DFT results

1. monoclinic HfO2(-111) hydroxylated to 2.3 terminal OH/nm² and 2.3 bridging OH/nm², reaction O-H* + O-WF5* → (O)2WF4* + HF (later ligand exchange; following O-H* + WF6 → O-WF5* + HF; the grafted W is bonded to two O of the surface), 1.31 nm² surface cell: r2SCAN+rVV10 highest occupied level of the slab relative to the vacuum level after the reaction and removal of any gaseous product -7.16 eV, lowest unoccupied eigenvalue of the final-state slab (E_vac = 0, any gas-phase product removed) -4.62 eV, change in slab dipole per cell along the outward normal from before to after the step, once any volatile product has left 0.36 e Å
2. bilayer of α-In2Se3-type In2S3 (fourfold side down) on α-In2Se3-type In2S3 (fourfold side up) in AcBbA AbBcA stacking, under a normal load of 8 GPa, stacking sequence read from the bottom, uppercase = anion: optB86b-vdW (remark: not checked against measurements; a layer's own planes slip at some shifts, so it may keep its form only by symmetry) energy (enthalpy) relative to AcBbA BcCaB stacking 575.68 meV per unit cell, distance from the top atomic plane of the lower layer to the bottom atomic plane of the upper layer 3.070 Å
3. H-terminated Si(111) (apart from the reaction site), loss peak (mostly the Si-H stretch of SiH bonded to three Si) in the infrared difference spectrum (after less before, reacting groups only, field normal to the surface, 20 cm-1 line width) of the step SiHCl3(g) → SiHCl2* + Cl* (at two neighbouring top atoms (bare Si and bare Si)), 1.2 nm² supercell: r2SCAN+rVV10 (remark: the product may have lower forms) harmonic wavenumber 2148 cm⁻¹
4. m-ZrO2 (-111) slab in vacuum (P21/c, 6 cation layers), with 2 H2O taken up on each face, doped with 1 Al for Zr and 1 interstitial H per 44 Å² cell, dopants in the second cation layer: r2SCAN+rVV10 (remark: not checked against measurements) mean effective coordination number (ECoN) of Al 6.0, average Al bond length 1.950 Å, average Bader charge of Al 2.53 e, minimum Al–H distance 2.13 Å, mean bond-vector change far from the dopant atoms 0.01 Å
5. reaction MoO2(acac)2* → MoO(acac)2* + O* on Mo(111), acac: acetylacetonate: harmonic transition-state theory on optB88-vdW//rev-vdW-DF2 (remark: the same calculation in rev-vdW-DF2 missed its lab check on barriers; only an estimate, as no saddle converged) log10 k_fwd (s⁻¹) at 200 °C 7.4, log10 k_fwd (s⁻¹) at 300 °C 8.4, log10 k_fwd (s⁻¹) at 400 °C 9.1, 300 °C reverse rate constant per site at unit coverages, log10(k/s⁻¹) 1.8, log10 of the reactive uptake coefficient per gas-surface collision at T = 300 °C 0.0
6. rutile SnO2 [P42/mnm], N on O's site next to N on O's site, charge +2, spin 1, about C1 symmetry, nucleus: N with 1 N at 1.28 Å and 3 Sn at 2.24 to 2.41 Å, part of the defect, 1.28 Å from the atom with the most spin: DFT-HSE06 smallest-magnitude principal value of the ¹⁴N hyperfine tensor 6.40 MHz, ¹⁴N HFC principal value A_ii (second largest in magnitude) -9.59 MHz, largest-magnitude principal value of the ¹⁴N hyperfine tensor 34.4 MHz, core-polarization contribution to the ¹⁴N isotropic hyperfine coupling constant -19.4 MHz
7. gallium arsenide [F-43m, No. 216], Zn_i at the core of the undissociated screw dislocation, Burgers vector 1/2⟨110⟩, line along ⟨110⟩, core structure: glide set, reconstructed with a double period, one defect per 16.0 Å of line: DFT-r2SCAN (remark: not checked against measurements) (+2/0) transition level above the bulk valence band maximum for the defect in bulk material 0.55 eV
8. an As vacancy near the interface of Al2O3 on In-terminated InAs(001), 2.0 Å into the InAs from interface 1, the upper cation-terminated (001) face of InAs against Al2O3, at a site bonded to 4 In, Fermi level at the VBM of InAs, against grey As: DFT-HSE06 (remark: one site in one model; includes a wider rearrangement of the stack; not converged with the cell's size; not checked against measurements) formation energy of the defect with charge q = -3 5.88 eV
9. wurtzite gallium nitride, Ga-site Re, charge +2, spin 1, about C3v symmetry, nucleus: N with 4 Ga at 1.93 to 1.96 Å, 3.77 Å from the atom with the most spin, mean of 6 alike: DD-PBE0 on HSE06 geometries (remark: the sign means little, as η is near 1) ¹⁴N nuclear quadrupole coupling constant -0.18 MHz
10. Sr/Nb co-substituted Pca2₁ Hf0.5Zr0.5O2 (Sr on 6.25% of cation sites, Nb on 12.5% of cation sites), zero stress, single Hf13Zr13Nb4Sr2O64 SQS, homogeneous polarization switching via the tetragonal phase: DFT-r2SCAN (remark: the same calculation in r2SCAN+rVV10 missed its lab check; probably an upper bound; real films switch at far lower fields) theoretical intrinsic coercivity from the steepest slope of the polarization-reversal path, forward 8.0 MV/cm, intrinsic coercive field for backward switching, from the steepest slope of the energy path 11.0 MV/cm
11. Ti [P63/mmc], Rh migration by the vacancy mechanism, on Ti's site, paired with a vacancy of Ti: DFT-r2SCAN (remark: not checked against measurements) E_b(solute–vacancy), with E_b > 0 for attraction 0.26 eV
12. diffusion of the W vacancy along the (103)[010] symmetric tilt grain boundary in C11b WSi2: DFT-PBEsol (remark: not checked against measurements) activation energy for migration along [010] 4.31 eV, activation energy for migration along [-301] 6.87 eV, lowest-direction migration energy relative to bulk -1.72 eV, migration barrier in the easiest direction minus the bulk's, plus the segregation energy -2.54 eV